[PBEsol on r²SCAN+rVV10 geometries] anatase TiO2 with 3 Ti replaced by B plus 1 B interstitial per 16 f.u., most favorable arrangement found, P1 symmetry, no external stress, a ≤ b in the ideal anatase frame (remark: this method missed its lab check): optical permittivity along a = 5.73, optical permittivity along b = 5.39, optical permittivity along c = 5.55
[CCSD(T) with measured sublimation enthalpies] reaction 2 WOCl4(g) + 3/2 Si2H6(g) → W(s) + WO2Cl2(g) + 3 SiCl2(g) + 9/2 H2(g): reaction enthalpy at 298 K = 0.42 eV